dissociation of adsorbed SiBr2I into SiBrI* and Br* on Si-terminated t-MoSi2(112) (tetragonal) | rev-vdW-DF2 (remark: this method missed its lab check; the saddle has no imaginary mode on a rigid slab) | activation barrier relative to the adsorbed reactant 0.04 eV
cyclo[C(C)CCHCHCH]* → CHCHCHC(C)C* on the Ni/Si-terminated (111) surface of NiSi | RPBE//rev-vdW-DF2 (remark: the surface itself rearranges) | activation barrier relative to the adsorbed reactant 1.88 eV
Br atom transfer from adsorbed SiBr3Cl to the Si-terminated NbSi2(10-12) surface, leaving SiBr2Cl* | optB88-vdW//rev-vdW-DF2 (remark: the same calculation in rev-vdW-DF2 missed its lab check) | activation barrier relative to the adsorbed reactant 0.32 eV | E_TS relative to the gas-phase reactant -0.30 eV
elementary step Co(CO)4* → Co(CO)3* + CO* over the Si termination of CoSi2(111) covered by an additional 16.1 Si atoms per nm², 1.12 nm² cell | RPBE//rev-vdW-DF2 (remark: the barrier may be too high, as the path starts above the reactants' lowest state) | activation barrier relative to the adsorbed reactant 0.75 eV | E_a of the reverse step, with the products adsorbed apart as the reference 0.03 eV | E_TS relative to the gas-phase reactant 0.21 eV
decomposition of surface-bound CH3C(CH3)OH to surface-bound CH3C(CH3)O and hydrogen adatom on Ni(111) | RPBE//rev-vdW-DF2 | activation barrier relative to the adsorbed reactant 0.72 eV
the reaction Mo(N(CH3)2)4* → Mo(CH3NCH2)(N(CH3)2)3* + H* on Mo(110) precovered with 4.6 NH per nm², 1.75 nm² cell | optB88-vdW//rev-vdW-DF2 (remark: the same calculation in rev-vdW-DF2 missed its lab check on clean surfaces' barriers) | activation barrier relative to the adsorbed reactant 0.43 eV | E_TS relative to the gas-phase reactant -2.50 eV | difference in gas-referenced transition-state energy between the covered and clean surfaces (covered − clean) 1.02 eV
decomposition of surface-bound CHCHCHCHC to surface-bound CHCHCHC and CH on silicon-terminated C54-TiSi2(111) | rev-vdW-DF2 (remark: this method missed its lab check; the surface itself rearranges) | activation barrier relative to the adsorbed reactant 1.22 eV
the reaction Ni(CH3)Cl* → NiCl* + CH3* on Al/Ni-terminated NiAl(110) | RPBE//rev-vdW-DF2 | activation barrier relative to the adsorbed reactant 0.62 eV